Computed values

[the study of a defect (r2SCAN+rVV10, along one configuration coordinate)] Rb2TlAs2Cl9 [No. 164], Cl-site S: HR factor of the defect = 20.8
[r2SCAN+rVV10] CaMo2SiO4(PO4)2 [No. 15], (100) face (remark: may be polar): γ_surf = 1.20 J m-2
[r2SCAN] AcTh2P3 [Immm]: modulus of rigidity = 55 GPa, E = 139 GPa
[r2SCAN] Zr6Pd2Ag [No. 139]: net magnetization = 0.00 Bohr magnetons per atom
[r2SCAN] LiTiPd2 [No. 225], (110) face: γ_surf = 1.38 J m-2
[r2SCAN] GeO2 (germanium dioxide) [No. 60], (111) face: γ_surf = 1.33 J m-2
[HSE06] Mg4W3TeO16 [No. 3]: mean atomic volume = 10.9 Å^3/atom
[r2SCAN+rVV10] Sc3Te3Se [No. 214]: particle elongation (Gibbs–Wulff construction) = 1, flatness of the crystal's equilibrium form = 1, weighted surface energy γ̄ (Wulff shape) = 0.58 J m-2, formation energy ΔEf for a 5 nm crystallite = -1.424 eV atom⁻¹, sphericity of the Wulff shape = 0.92
[r2SCAN+rVV10] TaTeSe [P-3m1]: modulus of rigidity = 23 GPa, E = 58 GPa
[HSE06] LaV3O9 [No. 11]: formation energy from the elements = -2.70 eV atom⁻¹
[r2SCAN+U+rVV10] MnTa2F12 [No. 148] (remark: the magnetic order is undecided): largest site-resolved magnetic moment = 4.27 μ_B, volume magnetization μ0M = 0.29 T, min(E_non-FM) − EFM = 0.0 meV per magnetic atom
[r2SCAN] Nb2SnB3 [No. 71]: mean atomic volume = 13.2 Å^3/atom